Calculated properties

Q: What does GGA-PBEsol give for a (0001)-oriented surface of Nb3Te4 (niobium telluride) (P6_3/m, no. 176) (7.2 Å film)?
A: The N(E) within ~0.2 eV of E_F is 0.655 states/eV per atom.